Calculated properties

When Hf₀.₅Zr₀.₅O₂:Sr (Pca2₁, 3.12% cation-site substitution, 1.56% of O sites vacant for charge balance) ((001) film at +1% biaxial strain, one quasi-random Zr16Hf15SrO63 cell, uniform polarization reversal with oxygen crossing the cation planes, through Pbcm) is calculated with r2SCAN meta-GGA (remark: the same calculation in r2SCAN+rVV10 missed its lab check; real films switch at far lower fields), the intrinsic coercive field from max. dE/dP along the path, forward switching is 17.2 MV/cm and the Ec (intrinsic, max. path slope, backward) is 17.2 MV/cm.

When Hf₀.₇₅Zr₀.₂₅O₂:Y (Pca2₁, 12.5% cation-site substitution, 3.12% of O sites vacant for charge balance) (stress-free, one quasi-random Hf21Zr7Y4O62 cell, uniform polarization reversal through the tetragonal structure) is calculated with r2SCAN meta-GGA (remark: the same calculation in r2SCAN+rVV10 missed its lab check; real films switch at far lower fields), the intrinsic coercive field from max. dE/dP along the path, forward switching is 8.8 MV/cm and the Ec (intrinsic, max. path slope, backward) is 2.4 MV/cm.

When polar orthorhombic (Pca21) HfO2 with Sc on 6.25% of the cation sites and compensating vacancies on 1.56% of the O sites ((001) film at 0% biaxial strain, one quasi-random Hf30Sc2O63 cell, uniform polarization reversal with oxygen crossing the cation planes, through Pbcm) is calculated with r²SCAN+rVV10 (remark: this method missed its lab check; real films switch at far lower fields), the intrinsic coercive field from max. dE/dP along the path, forward switching is 18.6 MV/cm and the Ec (intrinsic, max. path slope, backward) is 18.4 MV/cm.

We ran r2SCAN meta-GGA on polar orthorhombic (Pca21) ZrO2 with Y on 6.25% of the cation sites and Mo on 3.12% of the cation sites (stress-free, one quasi-random Zr29Y2MoO64 cell, uniform polarization reversal with oxygen crossing the cation planes, through Pbcm) (remark: the same calculation in r2SCAN+rVV10 missed its lab check; real films switch at far lower fields) and found that its intrinsic coercive field from max. dE/dP along the path, forward switching is 14.7 MV/cm and its Ec (intrinsic, max. path slope, backward) is 14.6 MV/cm.

We ran DFT (PBEsol) on polar orthorhombic (Pca21) Hf0.5Zr0.5O2 with Ca on 3.12% of the cation sites and W on 3.12% of the cation sites (stress-free, one quasi-random Hf15Zr15CaWO64 cell, uniform polarization reversal through the tetragonal structure) (remark: the same calculation in r2SCAN+rVV10 missed its lab check; real films switch at far lower fields) and found that its intrinsic coercive field from max. dE/dP along the path, forward switching is 11.1 MV/cm and its Ec (intrinsic, max. path slope, backward) is 10.8 MV/cm.

When AlN (wurtzite), Mg content 8.33% and Hf content 8.33% of cation sites ((0001) film at -2% biaxial strain, one quasi-random Al40Mg4Hf4N48 cell, uniform polarization reversal through the layered hexagonal structure) is calculated with r2SCAN meta-GGA (remark: the same calculation in r2SCAN+rVV10 missed its lab check; real films switch at far lower fields), the intrinsic coercive field from max. dE/dP along the path, forward switching is 38.7 MV/cm and the Ec (intrinsic, max. path slope, backward) is 38.0 MV/cm.

When AlN (wurtzite), Sr content 12.5% and Sn content 12.5% of cation sites (stress-free, one quasi-random Al36Sr6Sn6N48 cell, uniform polarization reversal through the layered hexagonal structure) is calculated with DFT (PBEsol) (remark: the same calculation in r2SCAN+rVV10 missed its lab check; real films switch at far lower fields), the intrinsic coercive field from max. dE/dP along the path, forward switching is 36.4 MV/cm and the Ec (intrinsic, max. path slope, backward) is 37.4 MV/cm.

We ran DFT (PBEsol) on ZrO₂:Er (Pca2₁, 6.25% cation-site substitution, 1.56% of O sites vacant for charge balance) ((001) film at 0% biaxial strain, one quasi-random Zr30Er2O63 cell, uniform polarization reversal with oxygen crossing the cation planes, through Pbcm) (remark: the same calculation in r2SCAN+rVV10 missed its lab check; real films switch at far lower fields) and found that its intrinsic coercive field from max. dE/dP along the path, forward switching is 15.8 MV/cm and its Ec (intrinsic, max. path slope, backward) is 15.1 MV/cm.

When HfO₂:Gd (Pca2₁, 6.25% cation-site substitution, 1.56% of O sites vacant for charge balance) ((111) film at -1% biaxial strain, one quasi-random Hf30Gd2O63 cell, uniform polarization reversal with the polar and spacer layers swapping roles) is calculated with DFT (PBEsol) (remark: the same calculation in r2SCAN+rVV10 missed its lab check; real films switch at far lower fields), the intrinsic coercive field from max. dE/dP along the path, forward switching is 13.7 MV/cm and the Ec (intrinsic, max. path slope, backward) is 10.1 MV/cm.

We ran DFT-LDA on wurtzite GaN with Zn on 16.7% of the cation sites and Hf on 16.7% of the cation sites ((0001) film at 0% biaxial strain, one quasi-random Ga32Zn8Hf8N48 cell, uniform polarization reversal through the layered hexagonal structure) (remark: the same calculation in r2SCAN+rVV10 missed its lab check; real films switch at far lower fields) and found that its intrinsic coercive field from max. dE/dP along the path, forward switching is 30.9 MV/cm and its Ec (intrinsic, max. path slope, backward) is 31.3 MV/cm.

When wurtzite AlN with Sr on 12.5% of the cation sites and Si on 12.5% of the cation sites (stress-free, one quasi-random Al36Sr6Si6N48 cell, uniform polarization reversal through the layered hexagonal structure) is calculated with r2SCAN meta-GGA (remark: the same calculation in r2SCAN+rVV10 missed its lab check; real films switch at far lower fields), the intrinsic coercive field from max. dE/dP along the path, forward switching is 43.1 MV/cm and the Ec (intrinsic, max. path slope, backward) is 40.6 MV/cm.

When polar orthorhombic (Pca21) Hf0.5Zr0.5O2 ((011) film at +3% biaxial strain, one quasi-random Hf16Zr16O64 cell, uniform polarization reversal with the polar and spacer layers swapping roles) is calculated with DFT-LDA (remark: the same calculation in r2SCAN+rVV10 missed its lab check; real films switch at far lower fields), the intrinsic coercive field from max. dE/dP along the path, forward switching is 14.2 MV/cm and the Ec (intrinsic, max. path slope, backward) is 11.5 MV/cm.

When HfO₂:Y (Pca2₁, 6.25% cation-site substitution, 1.56% of O sites vacant for charge balance) ((111) film at +2% biaxial strain, one quasi-random Hf30Y2O63 cell, uniform polarization reversal through the tetragonal structure) is calculated with DFT-LDA (remark: the same calculation in r2SCAN+rVV10 missed its lab check; the tetragonal structure is distorted; real films switch at far lower fields), the intrinsic coercive field from max. dE/dP along the path, forward switching is 11.6 MV/cm and the Ec (intrinsic, max. path slope, backward) is 9.8 MV/cm.

When AlN (wurtzite), Ca content 25% and Sn content 25% of cation sites (stress-free, one quasi-random Al24Ca12Sn12N48 cell, uniform polarization reversal through the layered hexagonal structure) is calculated with DFT (PBEsol) (remark: the same calculation in r2SCAN+rVV10 missed its lab check; real films switch at far lower fields), the intrinsic coercive field from max. dE/dP along the path, forward switching is 21.0 MV/cm and the Ec (intrinsic, max. path slope, backward) is 18.0 MV/cm.

We ran DFT-LDA on polar orthorhombic (Pca21) HfO2 with uncompensated vacancies on 3.12% of the O sites ((111) film at +2% biaxial strain, Hf32O62 cell, uniform polarization reversal through the tetragonal structure) (remark: the same calculation in r2SCAN+rVV10 missed its lab check; the tetragonal structure is distorted; real films switch at far lower fields) and found that its intrinsic coercive field from max. dE/dP along the path, forward switching is 16.4 MV/cm and its Ec (intrinsic, max. path slope, backward) is 17.1 MV/cm.

We ran r²SCAN+rVV10 on ZnO (wurtzite), Y content 4.17% of cation sites, compensating cation vacancies 2.08% of cation sites (stress-free, one quasi-random Zn45Y2O48 cell, uniform polarization reversal through the layered hexagonal structure) (remark: this method missed its lab check; includes an atom's hop to another site; real films switch at far lower fields) and found that its intrinsic coercive field from max. dE/dP along the path, forward switching is 18.3 MV/cm and its Ec (intrinsic, max. path slope, backward) is 18.1 MV/cm.

When ZrO₂:Lu (Pca2₁, 6.25% cation-site substitution, 1.56% of O sites vacant for charge balance) ((001) film at +2% biaxial strain, one quasi-random Zr30Lu2O63 cell, uniform polarization reversal with oxygen crossing the cation planes, through Pbcm) is calculated with DFT (PBEsol) (remark: the same calculation in r2SCAN+rVV10 missed its lab check; real films switch at far lower fields), the intrinsic coercive field from max. dE/dP along the path, forward switching is 15.2 MV/cm and the Ec (intrinsic, max. path slope, backward) is 14.7 MV/cm.

We ran r2SCAN meta-GGA on AlN (wurtzite), Zn content 8.33% and Ti content 8.33% of cation sites ((0001) film at -1% biaxial strain, one quasi-random Al40Zn4Ti4N48 cell, uniform polarization reversal through the layered hexagonal structure) (remark: the same calculation in r2SCAN+rVV10 missed its lab check; real films switch at far lower fields) and found that its intrinsic coercive field from max. dE/dP along the path, forward switching is 35.9 MV/cm and its Ec (intrinsic, max. path slope, backward) is 35.1 MV/cm.

When polar orthorhombic Hf₀.₅Zr₀.₅O₂ (S.G. 29, Pca21), 3.12% O site vacancies, uncompensated ((111) film at 0% biaxial strain, one quasi-random Hf16Zr16O62 cell, uniform polarization reversal with oxygen crossing the cation planes, through Pbcm) is calculated with r²SCAN+rVV10 (remark: this method missed its lab check; real films switch at far lower fields), the intrinsic coercive field from max. dE/dP along the path, forward switching is 14.7 MV/cm and the Ec (intrinsic, max. path slope, backward) is 14.7 MV/cm.

We ran r²SCAN+rVV10 on ZrO₂:Sc (Pca2₁, 12.5% cation-site substitution, 3.12% of O sites vacant for charge balance) ((001) film at +2% biaxial strain, one quasi-random Zr28Sc4O62 cell, uniform polarization reversal with the polar and spacer layers swapping roles) (remark: this method missed its lab check; the polar phase is strongly distorted; real films switch at far lower fields) and found that its intrinsic coercive field from max. dE/dP along the path, forward switching is 3.5 MV/cm and its Ec (intrinsic, max. path slope, backward) is 2.1 MV/cm.

We ran DFT (PBEsol) on AlN (wurtzite), Sr content 8.33% and Si content 8.33% of cation sites (stress-free, one quasi-random Al40Sr4Si4N48 cell, uniform polarization reversal through the layered hexagonal structure) (remark: the same calculation in r2SCAN+rVV10 missed its lab check; real films switch at far lower fields) and found that its intrinsic coercive field from max. dE/dP along the path, forward switching is 32.8 MV/cm and its Ec (intrinsic, max. path slope, backward) is 33.3 MV/cm.

We ran r²SCAN+rVV10 on Pca2_1 ZrO₂:Sc with 6.25% Sc on the cation sublattice and 1.56% compensating plus 3.12% uncompensated V_O on the O sublattice (stress-free, one quasi-random Zr30Sc2O61 cell, uniform polarization reversal through the tetragonal structure) (remark: this method missed its lab check; probably an upper bound; real films switch at far lower fields) and found that its intrinsic coercive field from max. dE/dP along the path, forward switching is 7.2 MV/cm and its Ec (intrinsic, max. path slope, backward) is 6.9 MV/cm.

When w-Al₀.₆₇Sc₀.₃₃N:Y with Y at 16.7% of cation sites ((0001) film at +2% biaxial strain, one quasi-random Al24Sc16Y8N48 cell, uniform polarization reversal through the layered hexagonal structure) is calculated with r2SCAN meta-GGA (remark: the same calculation in r2SCAN+rVV10 missed its lab check; real films switch at far lower fields), the intrinsic coercive field from max. dE/dP along the path, forward switching is 12.8 MV/cm and the Ec (intrinsic, max. path slope, backward) is 13.1 MV/cm.

When wurtzite AlN with Ca on 8.33% of the cation sites and Zr on 8.33% of the cation sites ((0001) film at -2% biaxial strain, one quasi-random Al40Ca4Zr4N48 cell, uniform polarization reversal through the layered hexagonal structure) is calculated with DFT (PBEsol) (remark: the same calculation in r2SCAN+rVV10 missed its lab check; real films switch at far lower fields), the intrinsic coercive field from max. dE/dP along the path, forward switching is 37.1 MV/cm and the Ec (intrinsic, max. path slope, backward) is 35.4 MV/cm.

We ran DFT (PBEsol) on ZrO₂:Sn (Pca2₁, Sn on 6.25% of cation sites) ((001) film at -2% biaxial strain, one quasi-random Zr30Sn2O64 cell, uniform polarization reversal with the polar and spacer layers swapping roles) (remark: the same calculation in r2SCAN+rVV10 missed its lab check; real films switch at far lower fields) and found that its intrinsic coercive field from max. dE/dP along the path, forward switching is 11.3 MV/cm and its Ec (intrinsic, max. path slope, backward) is 11.3 MV/cm.

We ran DFT (PBEsol) on wurtzite AlN with Mg on 8.33% of the cation sites and Si on 8.33% of the cation sites ((0001) film at +2% biaxial strain, one quasi-random Al40Mg4Si4N48 cell, uniform polarization reversal through the layered hexagonal structure) (remark: the same calculation in r2SCAN+rVV10 missed its lab check; real films switch at far lower fields) and found that its intrinsic coercive field from max. dE/dP along the path, forward switching is 26.0 MV/cm and its Ec (intrinsic, max. path slope, backward) is 26.0 MV/cm.

We ran DFT (PBEsol) on Pca2_1 Hf₀.₅Zr₀.₅O₂:Mg with 3.12% Mg on the cation sublattice and 1.56% compensating plus 1.56% uncompensated V_O on the O sublattice (stress-free, one quasi-random Zr16Hf15MgO62 cell, uniform polarization reversal with oxygen crossing the cation planes, through Pbcm) (remark: the same calculation in r2SCAN+rVV10 missed its lab check; real films switch at far lower fields) and found that its intrinsic coercive field from max. dE/dP along the path, forward switching is 16.1 MV/cm and its Ec (intrinsic, max. path slope, backward) is 15.5 MV/cm.

When polar orthorhombic (Pca21) Hf0.5Zr0.5O2 with Li on 6.25% of the cation sites and compensating vacancies on 4.69% of the O sites (stress-free, one quasi-random Hf15Zr15Li2O61 cell, uniform polarization reversal with oxygen crossing the cation planes, through Pbcm) is calculated with r2SCAN meta-GGA (remark: the same calculation in r2SCAN+rVV10 missed its lab check; the polar phase is strongly distorted; real films switch at far lower fields), the intrinsic coercive field from max. dE/dP along the path, forward switching is 21.8 MV/cm and the Ec (intrinsic, max. path slope, backward) is 15.8 MV/cm.

We ran DFT (PBEsol) on w-ZnO:Ca with Ca at 8.33% of cation sites ((0001) film at -1% biaxial strain, one quasi-random Zn44Ca4O48 cell, uniform polarization reversal through the layered hexagonal structure) (remark: the same calculation in r2SCAN+rVV10 missed its lab check; real films switch at far lower fields) and found that its intrinsic coercive field from max. dE/dP along the path, forward switching is 31.4 MV/cm and its Ec (intrinsic, max. path slope, backward) is 31.5 MV/cm.

When polar orthorhombic (Pca21) Hf0.5Zr0.5O2 with Be on 3.12% of the cation sites and compensating vacancies on 1.56% of the O sites ((111) film at 0% biaxial strain, one quasi-random Zr16Hf15BeO63 cell, uniform polarization reversal through the tetragonal structure) is calculated with DFT (PBEsol) (remark: the same calculation in r2SCAN+rVV10 missed its lab check; the tetragonal structure is distorted; real films switch at far lower fields), the intrinsic coercive field from max. dE/dP along the path, forward switching is 12.1 MV/cm and the Ec (intrinsic, max. path slope, backward) is 9.6 MV/cm.

When Hf₀.₇₅Zr₀.₂₅O₂:Ti (Pca2₁, Ti on 6.25% of cation sites) (stress-free, one quasi-random Hf23Zr7Ti2O64 cell, uniform polarization reversal with the polar and spacer layers swapping roles) is calculated with r2SCAN meta-GGA (remark: the same calculation in r2SCAN+rVV10 missed its lab check; another path to the same state is lower; real films switch at far lower fields), the intrinsic coercive field from max. dE/dP along the path, forward switching is 14.1 MV/cm and the Ec (intrinsic, max. path slope, backward) is 13.1 MV/cm.

We ran DFT (PBEsol) on wurtzite AlN with Si on 2.08% of the cation sites and C on 2.08% of the anion sites (stress-free, one quasi-random Al47SiCN47 cell, uniform polarization reversal through the layered hexagonal structure) (remark: the same calculation in r2SCAN+rVV10 missed its lab check; real films switch at far lower fields) and found that its intrinsic coercive field from max. dE/dP along the path, forward switching is 27.9 MV/cm and its Ec (intrinsic, max. path slope, backward) is 28.0 MV/cm.